Computed values

crystal; case; theory; result
gaseous WF; name: tungsten monofluoride; ωB97X-D3(BJ); "zero-point energy 0.039 eV; harmonic wavenumber 637 cm-1"
gaseous TaF2⁺; triplet, cation of: tantalum difluoride; ωB97X-D3(BJ); zero-point energy 0.105 eV
gaseous CrF3⁺; triplet, cation of: chromium trifluoride; ωB97X-D3(BJ); zero-point energy 0.203 eV
gaseous CF2=CH⁻; singlet, anion of: 2,2-difluorovinyl radical; ωB97X-D3(BJ); "zero-point energy 0.612 eV; lowest harmonic wavenumber 480 cm-1; highest harmonic wavenumber 3058 cm-1"
gaseous Ta(iPr)F4⁻; doublet, anion of: tetrafluoro(isopropyl)tantalum; ωB97X-D3(BJ); zero-point energy 2.720 eV
gaseous SnOCl2⁻; doublet, anion of: dichlorooxotin; ωB97X-D3(BJ); zero-point energy 0.097 eV
gaseous HfCp2F⁺; singlet, cation of: bis(cyclopentadienyl)fluorohafnium; ωB97X-D3(BJ); zero-point energy 4.702 eV
gaseous Zn(nBu); name: butylzinc; ωB97X-D3(BJ); zero-point energy 3.307 eV
gaseous SiH2(PH3)⁻; doublet, anion of: dihydrido(phosphine)silicon; ωB97X-D3(BJ); "zero-point energy 1.027 eV; lowest harmonic wavenumber 51 cm-1; highest harmonic wavenumber 2459 cm-1"
gaseous Ge(OAc)2⁻; doublet, rearranged, anion of: bis(acetato)germanium; ωB97X-D3(BJ); zero-point energy 2.774 eV
gaseous Ir(EtCp)(cod)⁺; doublet, cation of: (1,5-cyclooctadiene)(ethylcyclopentadienyl)iridium; ωB97X-D3(BJ); zero-point energy 8.924 eV
gaseous Li(allyl); name: (allyl)lithium; ωB97X-D3(BJ); zero-point energy 1.888 eV
gaseous GeI; name: iodogermylidyne radical; ωB97X-D3(BJ); "zero-point energy 0.016 eV; harmonic wavenumber 264 cm-1"
gaseous SnFCl3⁺; doublet, cation of: trichlorofluorotin; ωB97X-D3(BJ); "zero-point energy 0.154 eV; lowest harmonic wavenumber 79 cm-1; highest harmonic wavenumber 718 cm-1"
gaseous As(OMe)3; name: trimethoxyarsine; ωB97X-D3(BJ); zero-point energy 3.467 eV
gaseous PtF6⁻; doublet, anion of: platinum hexafluoride; ωB97X-D3(BJ); "zero-point energy 0.374 eV; lowest harmonic wavenumber 201 cm-1; highest harmonic wavenumber 672 cm-1"